Calculated properties

With WC, we obtain for a bismuth dopant on a platinum site in L12 CrPt$_3$ [Pm-3m] (on 1 of 24 sublattice sites) an average DOS within approximately ±0.4 eV of the Fermi level of 1.036 states/eV per atom, a spin polarization around the Fermi energy of 64.75 % and a maximum local spin moment of 2.901 Bohr magnetons.

With DFT-HSE06, we obtain for a chlorine dopant on an oxygen site (site 1 of 2) in WV$_2$O$_6$ [P4$_2$/mnm] (on 1 of 24 sublattice sites) a total spin magnetic moment of the cell of 17 Bohr magnetons and a maximum local spin moment of 1.970 Bohr magnetons.